| Compound | Theory | Remark | Nearest-neighbor W distance at the lowest-energy site [Å] | Vertical adatom height in the most favourable adsorption site, referenced to the clean surface's outermost atom [Å] | net Bader charge at the lowest-energy adsorption site [e] | Absolute Hirshfeld spin moment of the adatom at its most stable site [μB] |
|---|---|---|---|---|---|---|
| one adsorbed Pd atom on an W(100) substrate | r2SCAN+rVV10 | the slab's magnetism may be an artefact | 2.62 | 1.51 | -0.68 | 0.00 |